Computed values

LaYPdCu [F-43m, No. 216], substitutional Ni on the Cu site (Ni_Cu), sublattice concentration 1/8 / DFT (PBEsol) / substitutional energy: -0.23 eV
MgAu4Zn2Al (10-10) surface [R-3m, No. 166], 5.2 Å slab / DFT (PBEsol) / γ_surf: 0.84 J/m^2
Ti10Ga6C [P-31m, No. 162], substitutional Zn on the Ga site (Zn_Ga), sublattice concentration 1/18 / HSE06 hybrid DFT / DOS near EF (about ±0.4 eV): 0.604 states/eV per atom
Ca2NbPt3Ge4 [P-4m2, No. 115], neutral Ge vacancy (V_Ge) (site 1 of 3), 30-atom supercell / r2SCAN meta-GGA / mean outward relaxation of the nearest neighbours around the defect: 0.002 Å / maximum host-atom displacement: 0.153 Å
GaAl2B2N5 [Imm2, No. 44], substitutional Si on the Ga site (Si_Ga), sublattice concentration 1/5 / HSE06 hybrid DFT (remark: doubtful: the cells may differ in a second way, such as a distortion that only some of them made, so their differences needn't come from the stated change) / calculated width of the largest electronic gap close to EF: 3.868 eV
KZnP (11-20) surface [P63/mmc, No. 194], 6.1 Å slab / HISS / calculated bandgap energy: 2.00 eV
EuAuAs [P63/mmc] / DFT (PBEsol) / average volume per atom: 22.5 Å3/atom
Sn5Ge7 [P3, No. 143], substitutional Bi on the Sn site (Bi_Sn) (next to 1 Ge and 3 Sn), sublattice concentration 1/15 / vdW-DF2 (remark: doubtful: it includes the strain energy of another functional's geometry) / substitutional energy: 0.37 eV
ordered PbZnSe1.6Te0.4 [P1, No. 1], substitutional As on the Se site (As_Se) (site 8 of 8), sublattice concentration 1/16 / HSE06 hybrid DFT / calculated width of the largest electronic gap close to EF: 1.105 eV / calculated energy gap between occupied and unoccupied states: 0.000 eV
Pt3Ni4Ge4 [P3m1, No. 156], neutral Pt vacancy (V_Pt) (14-fold site), 33-atom supercell, referenced to the pure elements / DFT-LDA (remark: doubtful: it includes the strain energy of another functional's geometry) / defect formation energy: 1.03 eV
ordered Sc0.125In0.75Ga0.125N [Pm, No. 6], neutral In vacancy (V_In) (site 5 of 6), 32-atom supercell / r²SCAN+D3(BJ) / total spin moment ms of the cell: 3 μ_B / maximum site-projected spin moment: 0.728 μ_B
niobium phosphide (NbP) [P21/m, No. 11] / DFT (PBEsol) / DOS near EF (about ±0.4 eV): 0.524 states/eV per atom
Y2ScRh3 (1 1 0) surface [P4/mmm, No. 123], 9.3 Å slab / DFT (PBEsol) / γ_surf: 1.47 J/m^2
ordered Ga0.5Al0.5N, (010)-cut slab, thickness ≈ 8 Å / HSEsol / calculated bandgap energy: 2.84 eV
PtNi3GeSi3 [R3, No. 146], substitutional Co on the Pt site (Co_Pt), sublattice concentration 1/4 / HSE06 hybrid DFT / substitutional energy: 0.14 eV
InGa3Al2P6 [C2], (100) surface, 5.9 Å film / HSE06 hybrid DFT / mean nearest-neighbor separation: 2.356 Å / extent of the slab's atomic coordinates along the surface normal: 4.532 Å / closest atom–atom distance: 2.329 Å